Calculated properties

[HSE06] zinc blende silicon carbide, Pt at the Si position: distance from the Pt atom to its nearest neighbour, C (charge -1) = 2.07 Å, displacement of the Pt atom from the lattice site (charge -1) = 0.01 Å